Calculated properties

Formula & System & Method & Minimum Pd-Mo distance from the solute [Å] & QTAIM charge of the Pd solute [e] & Pd solute Voronoi volume [Å3] \\
\hline
bcc Mo symmetric tilt Σ9 (114)/[1$\bar{1}$0] GB with Pd solute & site of lowest segregation energy, one solute atom per 0.84 nm² & r2SCAN meta-GGA & 2.55 & -1.12 & 15.1 \\